Calculated properties

Crystal	Symmetry	Case	Method	Remark	Result
Ba2SrNBi	P2/m	S substituting for Bi, 1 in 6	DFT-PBEsol	doubtful: the result may have an error that comes from the set-up or the analysis	average of the 12 shortest interatomic distances from the doping site 3.690 angstrom
L12 Fe₃Pt	Pm3̄m, cubic	germanium substitutional on iron, 1/24 substitution	DFT-r2SCAN	-	average of the 12 shortest interatomic distances from the doping site 2.659 angstrom
tetragonal Au₄Ag	I4/mmm, tetragonal	magnesium substitutional on silver, 1/5 substitution	DFT-r2SCAN	-	average of the 12 shortest interatomic distances from the doping site 2.889 angstrom; atomic volume change ΔΩ/Ω0 -0.046 %
monoclinic ordered Sr₀.₇Ca₀.₃	C2/m, monoclinic	scandium substitutional on strontium (site 3 of 4), x_Sc = 14.3%	DFT-r2SCAN	-	average of the 12 shortest interatomic distances from the doping site 3.893 angstrom; atomic volume change ΔΩ/Ω0 -7.862 %
γ′-TiCo₃	-	rhenium substitutional on cobalt, x_Re = 8.33%	DFT-PBEsol	-	average of the 12 shortest interatomic distances from the doping site 2.563 angstrom; atomic volume change ΔΩ/Ω0 1.779 %
trigonal Mn₂Fe₅Co	P3m1, trigonal	zinc substitutional on manganese (next to 6 Fe and 6 Mn), x_Zn = 12.5%	DFT-r2SCAN	doubtful: the cells may be in different spin or electronic states, so their differences needn't come from the stated change	average of the 12 shortest interatomic distances from the doping site 2.623 angstrom
tetragonal K₄Ru₂OCl₁₀	I4/mmm, tetragonal	calcium substitutional on potassium (12-fold site), x_Ca = 25%	DFT-PBEsol	doubtful: the result may have an error that comes from the set-up or the analysis	average of the 12 shortest interatomic distances from the doping site 3.344 angstrom
orthorhombic BaTiO₃	-	lutetium substitutional on barium, 1/8 substitution	DFT-r2SCAN	doubtful: the result may have an error that comes from the set-up or the analysis	average of the 12 shortest interatomic distances from the doping site 2.753 angstrom
cubic VCo₃	Pm3̄m, cubic	titanium substitutional on vanadium, 1/8 substitution	DFT-r2SCAN	doubtful: the cells may be in different spin or electronic states, so their differences needn't come from the stated change	average of the 12 shortest interatomic distances from the doping site 2.494 angstrom
tetragonal YSi₃	I4/mmm, tetragonal	molybdenum substitutional on yttrium (site 2 of 2), x_Mo = 25%	DFT-r2SCAN	doubtful: the result may have an error that comes from the set-up or the analysis	average of the 12 shortest interatomic distances from the doping site 2.984 angstrom
rhombohedral AcIrH₆	R3̄m, rhombohedral	lutetium substitutional on actinium, 1/4 substitution	DFT-PBEsol	-	average of the 12 shortest interatomic distances from the doping site 2.535 angstrom; atomic volume change ΔΩ/Ω0 -3.669 %
L12 Ni₃In	-	tin substitutional on nickel, 1/24 substitution	DFT-PBEsol	-	average of the 12 shortest interatomic distances from the doping site 2.695 angstrom; atomic volume change ΔΩ/Ω0 2.522 %
cubic PdTl₂Cl₆	Fm3̄m, cubic	aluminum substitutional on thallium, 1/8 substitution	DFT-PBEsol	doubtful: the result may have an error that comes from the set-up or the analysis	average of the 12 shortest interatomic distances from the doping site 3.454 angstrom
tetragonal Ag₁₂AlSn₃	P4/mmm, tetragonal	gold substitutional on silver (site 1 of 5), x_Au = 8.33%	DFT-r2SCAN	-	average of the 12 shortest interatomic distances from the doping site 2.895 angstrom; atomic volume change ΔΩ/Ω0 -0.054 %
monoclinic Ag₃Zn₄Al₂	C2/m, monoclinic	copper substitutional on silver (next to 2 Ag, 4 Al and 6 Zn), 1/12 substitution	DFT-r2SCAN	-	average of the 12 shortest interatomic distances from the doping site 2.734 angstrom; atomic volume change ΔΩ/Ω0 -1.215 %
hexagonal Co₃Ag	P6̄m2, hexagonal	zinc substitutional on silver, 1/9 substitution	DFT-r2SCAN	doubtful: the cells may differ in a second way, such as a distortion that only some of them made, so their differences needn't come from the stated change	average of the 12 shortest interatomic distances from the doping site 2.643 angstrom